Calculated properties

According to DFT-r2SCAN, SrZnUO5 (C2/c) has an electron effective mass along the c axis of 48 m_0.